Simulation summary

Crystal; System; Functional; Remark; Result
bare cubic TaN(100), distorted; "surface Ta atom (bonded to 5 N, and to N of the adsorbate; 0.5 Å below the adsorbate-free surface's top heavy atom) beside reacted SiMe3(NMe2) (split into C3H9Si (on N) and C2H6N (on Ta)), coverage 0.65 per nm²"; r2SCAN ΔSCF on r2SCAN+rVV10 geometries; "its lab check passed, but had no case like this; the thin slab distorts; the surface is metastable, as it has a lower form; the slab is probably too thin, so it may be 0.4 eV off; other products may be lower"; "Ta 4f7/2 relative binding energy (substrate line set to zero) -0.15 eV; initial-state term of ΔE_B(Ta 4f7/2) relative to the substrate line -0.25 eV; final-state (screening) contribution to the Ta 4f7/2 binding energy shift from the substrate line 0.10 eV"
α-cristobalite SiO2(101) slab with single (Q3) silanols at a coverage of 4.9 nm⁻²; Ta atom (bonded to 5 Cl, and to O of the surface) of intact adsorbed TaCl5, at a coverage of 0.61/nm²; r2SCAN ΔSCF on r2SCAN+rVV10 geometries; "not checked against measurements; less sure for a transition metal in a compound"; "Ta 4f7/2 CLS relative to Ta coordinated to 5 Cl in an isolated TaCl5 molecule -0.81 eV; initial-state contribution to the Ta 4f7/2 core-level shift relative to Ta bonded to 5 Cl in gas-phase TaCl5 -0.08 eV; final-state component ΔE_final of the Ta 4f7/2 shift from Ta bonded to 5 Cl in TaCl5 gas -0.73 eV"